DFT results

We ran DD-RSH-CAM on RbK2Cu3AsP (space group R3m) and found that its calculated band gap Eg is 2.63 eV.